Task: estimate the GW (G0W0@r²SCAN) result for cyclododecasulfur (elemental sulfur) (+1.6% biaxial strain parallel to (010)).
Answer: calculated electronic band gap 3.73 eV
When unstrained S (orthorhombic, Fddd) is measured, the band gap is 2.6 eV.

Task: estimate the HSE06 result for trigonal Sr3PbTi2O9 (P-3m1) (in the Sr3PbSn2O9 lattice).
Answer: calculated electronic band gap 3.02 eV

Task: estimate the HSE06 result for monoclinic C14H14I6Sn (Cc) (under an applied pressure of 3 GPa).
Answer: calculated electronic band gap 1.01 eV

Task: estimate the HSE06+D3(BJ) result for orthorhombic SnI3Br (Pmn2_1).
Answer: calculated electronic band gap 2.90 eV